Computed values

r²SCAN-D4//ωB97X-D3(BJ) run on gas-phase ligand-exchange reaction Zn(CH3)2 + SiH3N(CH3)2 → Zn(N(CH3)2)(CH3) + SiH3CH3 (remark: not checked against measurements) finished: ΔH‡(298 K) relative to separated reactants on the singlet surface = 70.8 kJ/mol
PBE0-D3(BJ)//ωB97X-D3(BJ) run on the gas-phase ligand exchange MoCl4 + SiH3N(CH3)2 → Mo(N(CH3)2)Cl3 + SiH3Cl (remark: not checked against measurements) finished: ΔH‡ (298 K, triplet path, vs. separated reactants) = -15.2 kJ/mol